| Crystal | Space group | Theory | Result |
|---|---|---|---|
| CsRbMg2P2 | P4mm | DFT (PBEsol) | minimum optical phonon frequency ω_min at the Γ point (imaginary modes negative) 65.45 1/cm; relative permittivity εr (electronic contribution, averaged over directions) 6.540; lattice thermal conductivity (κxx + κyy + κzz)/3 at 300 K 2.918 W m⁻¹ K⁻¹; lattice thermal conductivity perpendicular to the c axis at 300 K 3.953 W m⁻¹ K⁻¹; κph ∥ c at 300 K 0.847 W m⁻¹ K⁻¹; orientation-averaged phonon thermal conductivity at 300 K for isotopically pure material 2.948 W m⁻¹ K⁻¹ |
| A15 V3Au | - | BLYP | minimum optical phonon frequency ω_min at the Γ point (imaginary modes negative) 70.94 1/cm |